MACE-MPA-0 (machine-learned potential) run on Ti2CSb (P63/mmc, hexagonal), (10-10) surface, 8.3 Å film finished: γ_surf = 1.93 J m-2
PBEsol+SOC run on NaSmTe2 (R-3m), (11-20) surface, 4.5 Å film finished: theoretical Eg = 0.00 eV
DFT-r2SCAN run on CaLaInGa (F-43m) finished: N(E) within ~0.2 eV of EF = 0.635 states/eV per atom, average vF = 5.627 10⁵ m/s
DFT-r2SCAN run on LaPdBi2 (P4/nmm, tetragonal), (101) surface, 8.4 Å film finished: N(E) within ~0.2 eV of EF = 0.623 states/eV per atom
MS0 run on Ba2Ca3Ag2 (C2/m, monoclinic), (110) surface, 8.4 Å film finished: vacuum work function = 2.51 eV
DFT-r2SCAN run on Ca2Rh2Zn (C2/c, monoclinic) finished: E_form = -0.46 eV per atom
DFT-r2SCAN run on FeSeS (P213, cubic), (001) surface, 8.3 Å film finished: ionization potential = 5.09 eV
rVV10 run on ZrSnS3Se (Pmn21), sheet, 5 layers finished: cleavage energy Ecl = 0.38 J m-2